cubic SnBaO₃, Nb substitutional on Sn, 1-in-7 replacement; PET-OMat-S (machine-learned potential); substitution energy: -3.74 eV
AlSb (space group P1), neutral Al-on-Sb antisite (site 1 of 5), 30-atom cell; DFT-PBEsol; density of states within about 0.4 eV of the Fermi level: 0.467 states/eV per atom
Ta₂HfC₃ (space group P3̄m1); DFT-PBEsol; lowest optical phonon at the zone centre (negative if imaginary): 109.3 cm⁻¹
CdSrF₄ (space group R3̄m), Ag substitutional on Sr, 1-in-4 replacement; DFT-PBEsol; net spin moment of the cell: 1 μB; largest spin moment on one atom: 0.506 μB
Sr₃P₄ (space group Fdd2), (010)-oriented surface, film thickness 12.9 Å; LAK (remark: doubtful: it includes the strain energy of another functional's geometry); surface energy: 0.59 J/m2
Al₂CaC₂ (space group P2/m), (110)-oriented surface, film thickness 7.5 Å; DFT-PBE; mean distance to the nearest neighbour: 2.049 Å; distance between the film's outermost nuclei: 5.058 Å; shortest distance between two atoms: 1.897 Å
ZrHf₃Se₈ (space group P2/m), neutral Hf-site vacancy (site 1 of 3), 24-atom supercell, referenced to the pure elements; PBE+D3(BJ); formation energy: 7.13 eV
Sn₂SiGeSe₄S₄, 2D sheet; DFT (LDA) (remark: doubtful: it includes the strain energy of another functional's geometry); energy of mixing from Sn2SiGeSe8 and Sn2SiGeS8 as such sheets: -1.919 meV/atom